DFT results

According to HSE06, AuSn$_2$ (space group Pnnm) has a density of states within about 0.2 eV of the Fermi level of 0.251 states/eV per atom. At the HSE06 level, PdPt$_2$Pb$_2$ (space group R$\bar{3}$m) shows an elastic constant C33 of 131.4 GPa, an elastic constant C44 of 34.15 GPa, a Poisson's ratio (Hill average) of 0.438, a longitudinal speed of sound in a polycrystal of 2.972 km/s, a transverse speed of sound in a polycrystal of 0.987 km/s and an elastic Debye temperature of 121.1 K. According to PBEsol, PbCdSn$_2$Sb$_4$ (space group I$\bar{4}$) (-0.8% isotropic strain within the (001) plane) has a density of states within about 0.2 eV of the Fermi level of 0.445 states/eV per atom, an energy relative to the unstrained cell of 0.431 meV/atom and a mean in-plane stress, positive in tension of -0.218 GPa. According to PET-MAD-S 1.6 (machine-learned potential), Li$_2$SrCaAs$_2$ (space group P$\bar{3}$m1) has a volume of 22.2 Å³/atom. At the PBEsol level, KHI$_2$ (space group I4/mcm) shows a volume of 33.6 Å³/atom. According to TPSSh, KCa$_2$InCl$_6$ (space group R3) has a calculated band gap of 4.59 eV. At the PBEsol level, CaTi$_2$Cu$_3$ (space group P4/mmm) shows an energy of formation of -0.02 eV/atom. At the HSE06 level, La2MnCoSi6 (space group Amm2) shows a longitudinal speed of sound in a polycrystal of 6.263 km/s, a transverse speed of sound in a polycrystal of 3.649 km/s and an elastic Debye temperature of 470.3 K.